- BaAg₅Zn₂ in Immm: DFT (r2SCAN) cell parameter a 4.301 Å, lattice parameter b 7.611 Å, lattice constant c 10.32 Å, calculated density 7.936 g/cm³, mean nearest-neighbour distance 2.694 Å, minimum nearest-neighbour distance 2.561 Å